Simulation summary

Formula  Symmetry  Case  Theory  Remark  Result
elementary step WBr2* + * → WBr* + Br* on tetragonal WSi2(112) with Si termination  -  -  optB88-vdW//rev-vdW-DF2  this method puts whole depositions too far uphill  reaction energy at infinite separation of the adsorbed species -0.31 eV
C  Fd-3m  Fe on C's site, net spin 0 μB at charge 0 and 1 μB at charge -1  HSE06  the carrier changes its orbital on the way; such barriers missed their lab check, and real ones can be far lower  activation barrier for capture of an electron at charge 0, Marcus model 1.23 eV
rutile stannic oxide  -  Zn_Sn center  DD-RSH-CAM  the host's gap may be too wide  (0/+2) level relative to the valence band maximum 1.79 eV; (0/+2) level's depth below the conduction band minimum 2.35 eV; acceptor ionization energy (-1/0) 2.04 eV; (-1/0) level's depth below the conduction band minimum 2.10 eV; (-2/-1) level relative to the valence band maximum 2.61 eV; (-2/-1) level's depth below the conduction band minimum 1.54 eV
one Li atom on a defect-free, freestanding hexagonal SiO2 bilayer  -  adsorption site, 84-atom periodic sheet  HSE06+rVV10 on r2SCAN+rVV10 geometries  -  top filled electronic level, measured from the vacuum level on the side where the atom sits -2.64 eV; bottom empty electronic level, measured from the vacuum level on the side where the atom sits -2.15 eV
Si–Si bond cleavage in SiH(GeH3)(SiH3)-SiH3 (SiGe cluster model) by H2O in aqueous solution  -  3 additional explicit water molecules, pure water, direct pathway without an adduct  ωB97M-V/SMD//B3LYP-D4  this method missed its lab check  G(reactant complex) − G(separated reactants) at 25 °C 22.5 kJ/mol; free-energy barrier from the separated reactants for Si–O bond formation and Si–Si bond cleavage with 4 hydrogen transfers at 25 °C 143.0 kJ/mol; G(product complex) − G(separated reactants) at 25 °C -34.5 kJ/mol
low-density amorphous structure of InGaZnO4 at 5.24 grams per cubic centimetre  -  O atom (bonded to 3 In; 3.97 Å from the defect) at interstitial H (charge -1; as a hydroxyl; nearest metals Zn at 2.4 Å, In at 2.6 Å, In at 3.0 Å, Ga at 3.2 Å and Ga at 3.2 Å)  r²SCAN  such values missed their lab check; a learned potential made the glass; metals trap two of the electrons, and in HSE06 such forms are almost never as stable as charge +1; includes a lasting rearrangement of the glass  nuclear quadrupole coupling constant C_Q of ¹⁷O 5.52 MHz; quadrupolar asymmetry 0.16
rock-salt titanium mononitride  #225  diffusion of the P_N-Vac_N complex, path: the lowest for long-range travel  PBEsol  a rival form or path lies close; not checked against measurements  migration volume (positive if pressure raises the barrier) 6.4 Å3; rate of change of the diffusion barrier with equibiaxial tensile strain in the (001) plane, lowest value over orientations -287 meV/%; strain derivative of the migration barrier for biaxial strain in the (001) plane (tensile positive), maximum over orientations -143 meV/%; minimum strain derivative of the migration barrier over orientations, uniaxial stress along [100] (tensile strain positive) -119 meV/%; upper limit over orientations of the slope of hopping barrier versus tensile strain, uniaxial loading along [100] 0 meV/%
Langmuir–Hinshelwood step TaCl* + H* → Ta* + HCl* on Al-terminated Al3Ta(110)  -  -  harmonic transition-state theory on rev-vdW-DF2  this method missed its lab check on barriers  log10 of the backward rate constant in site⁻¹ s⁻¹ at 300 °C and unit coverages 12.1
RhCl(CO)2* → RhCl(CO)* + CO* on NH-precovered Rh(111) (4.0 NH/nm²)  -  A = 1.01 nm²  rev-vdW-DF2  the barrier may be too high, as the path starts above the reactants' lowest state; the layer rearranges into a higher form than its reference, and a lower one may exist; the saddle is mainly another motion than the bond's breaking  d(Rh–C) at the transition state for the bond being cleaved 2.12 Å; absolute value of the transition-state imaginary frequency, frozen slab 21 cm^-1; net QTAIM charge on the adsorbate in the transition state -0.74 e; ZPE(TS) − ZPE(reactant state) -0.03 eV
HCl adsorbate on a hydroxylated monoclinic ZrO2(001) surface with a bridging OH coverage of 7.5 per nm²  -  coverage 0.93 per nm², reacted: split into Cl (on Zr) and H (on O), 1 Cl-H bond opened  ωB97M-V//r2SCAN+rVV10  not checked against measurements; other products may be lower  reactive adsorption energy relative to the gas-phase molecule (negative = exothermic) -1.57 eV
Co-doped Cu(111)/bilayer graphene coincidence interface  -  0.66 nm² per solute atom, 12:13 coincidence of surface unit cells, 16.1° in-plane rotation, strain in graphene of -1.5% and -1.5%  r2SCAN+rVV10  the same calculation in r2SCAN missed its lab check; an idealized interface, with no sites tried inside the graphene  per-solute change in Griffith work of fracture with the solute retained on the graphene surface (Rice-Wang theory, negative if embrittling) 3.60 eV; change in the work of separation per area (solute on the graphene fracture surface) 0.88 J/m²
amorphous Si3N4 with 4.3 NH2 and 4.3 NH per nm²  -  reaction N-H* + MoCl5 → N-MoCl4* + HCl at a full inhibitor layer of benzotriazole (bound by benzotriazole + NH2* → C6H4N3* + NH3; 3.4 per nm²), 1.16 nm² cell  rev-vdW-DF2//r2SCAN+rVV10  not checked against measurements; its edge-sharing tetrahedra may be unusually reactive; one patch of a glass that a learned potential made; other bonds change too; the slab has a lower form  reaction energy to the fully separated products, referenced to the separated reactants 0.89 eV
superlattice of alternating (001) layers of anatase TiO2 and GeO2  -  2/2 periodicity in cation planes, stress-free P21/m structure, ideal anatase frame with a ≤ b  PBEsol on r2SCAN+rVV10 geometries  this method missed its lab check  ε_∞,aa 5.34; relative permittivity at optical frequencies for E ∥ b 5.40; clamped-ion dielectric constant in the c direction 5.14
non-crystalline Ga-Zn oxide of metal composition Ga:Zn = 5:1  -  Ga atom (neighbours O at 1.78, 1.84 and 1.85 Å; H at 1.61 Å; nearest metal Ga at 2.80 Å; 1.61 Å from the defect) at an O vacancy holding two H (charge 0; as two H on metals; the missing O was bonded to 3 Ga; nearest metals Ga at 1.6 Å, Ga at 2.0 Å, Ga at 2.1 Å, Ga at 3.5 Å and Ga at 3.5 Å)  HSE06 on r2SCAN geometries  such values missed their lab check; a learned potential made the glass  ⁷¹Ga quadrupole coupling constant (C_Q) -19.6 MHz; quadrupolar asymmetry 0.28
cleavage of the InCl2–F bond in gas-phase InFCl2  -  -  B2GP-PLYP-D3(BJ)//ωB97X-D3(BJ)  not checked against measurements  bond strength (BDE, 0 K) 4.41 eV
F2 adsorption complex on OH-covered amorphous SiO2, with 4.1 OH groups/nm²  -  non-dissociative adsorption, θ = 0.69 nm⁻²  HSE06-D3//r2SCAN+rVV10  the same calculation in r2SCAN+rVV10 missed its lab check; one small patch, and a learned potential made the glass; the surface is metastable, as it has a lower form; at best metastable, as a reacted form is lower in r2SCAN+rVV10  E_slab+ads − E_slab − E_ads,free 0.11 eV
clean (111) surface of iridium  -  N atom (bonded to 2 C and Sn, and to Ir of the surface; one of 2 alike) of intact adsorbed Sn(NMe2)4, surface coverage 0.98 nm⁻²  RPBE ΔSCF on r2SCAN+rVV10 geometries  its lab check passed, but had no case like this; partly dissociated, with a bond stretched by over 18%; at best metastable, as a reacted form is lower  BE(N 1s) relative to the Fermi edge with single-line experimental calibration 397.77 eV
Pt2Te3  R-3m  r2SCAN structure  r2SCAN + Boltzmann transport with a constant mean free path  this method missed its lab check; without dispersion, so weakly bound layers or chains may lie too far apart; so anisotropic that a polycrystal's value can lie far from the mean  ordinary R_H at 295 K (H ∥ a, low-field limit, negative if electron-like) 5.80 ×10⁻¹⁰ m³/C; initial slope dρ_H/dB of the ordinary Hall resistivity at 295 K for B ∥ c (negative if electron-like) 7.39 ×10⁻¹⁰ m³/C; ordinary Hall effect (OHE) coefficient averaged over orientations at 295 K (weak field, negative for electrons) 6.33 ×10⁻¹⁰ m³/C
theta-CuAl2  I4/mcm  Ge on Cu's site  r²SCAN  not checked against measurements  lowest eigenvalue of the elastic dipole tensor (positive for lattice expansion) 4.3 eV; intermediate eigenvalue of the elastic dipole tensor (positive for lattice expansion) 4.3 eV; maximum eigenvalue of the elastic dipole tensor P_ij (positive = expansive) 8.7 eV
B-doped anatase TiO2 with 2 B substituting for Ti and 1 oxygen vacancy per 8 formula units  -  lowest-energy configuration found, zero stress, space group P1, axes of the ideal anatase cell with a ≤ b  PBEsol on r2SCAN+rVV10 geometries  this method missed its lab check; the anatase cell is probably only metastable  ε_∞,aa 5.69; relative permittivity at optical frequencies for E ∥ b 5.55; clamped-ion dielectric constant in the c direction 4.57
amorphous In-Ga-Zn oxide (In:Ga:Zn = 1:3:2)  -  O atom (bonded to 1 In, 1 Ga and 1 Zn; to 1 In, 1 Ga and 2 Zn without the defect; 2.39 Å from the defect) at an O vacancy (charge +2; the missing O was bonded to 2 In, 1 Ga and 1 Zn; nearest metals In at 2.1 Å, Ga at 2.2 Å, Zn at 2.5 Å, Zn at 3.6 Å and In at 3.6 Å)  r²SCAN  not checked against measurements; a learned potential made the glass; without the cell's charged background, about 0.2 eV higher per unit of positive charge; with the core hole its sign may differ  ΔE_B(O 1s, initial state) with respect to the pristine-film O average -0.02 eV; initial-state oxygen 1s core-electron binding energy minus that of the same atom without the defect 0.51 eV
gas-phase reaction YCp2(NHMe) → YCp2 + NHMe  -  -  a collision-limit estimate on ωB97M-V//PBE0-D3(BJ)  not checked against measurements  maximum possible log10 k∞ at 200 °C, k∞ in s⁻¹ -23.6; maximum possible log10 k∞ at 300 °C, k∞ in s⁻¹ -16.1; maximum possible log10 k∞ at 400 °C, k∞ in s⁻¹ -10.8
amorphous oxide with a metal composition of In:Ga:Zn = 1:1:4  -  O atom (bonded to 1 In, 1 Ga and 1 Zn; 2.84 Å from the defect) at an O vacancy holding one H (charge +1; as H on metal; the missing O was bonded to 2 Ga and 1 Zn; nearest metals Zn at 1.9 Å, Ga at 1.9 Å, Ga at 1.9 Å, Ga at 3.2 Å and Ga at 3.4 Å)  r²SCAN  such values missed their lab check; a learned potential made the glass  nuclear quadrupole coupling constant C_Q of ¹⁷O 5.34 MHz; quadrupolar asymmetry 0.24
KNbO3 with the perovskite structure  -  (001) film at -1% biaxial strain, space group Cm, pseudocubic axes a ≤ b, single domain at 0 K and fixed strain  PBEsol  the same calculation in r2SCAN+rVV10 missed its lab check; functionals give different space groups; the cell is polar, so this may be a frozen ferroelectric's response  effective dielectric constant perpendicular to the film plane over a ±1 MV/cm field range 21.7; electric-field-induced polarisation at 1 MV/cm along the stiffer of the two film-normal directions 1.77 μC/cm2; stored energy density U (E = 1 MV/cm, out of plane, stiffer polarity) 0.87 J/cm³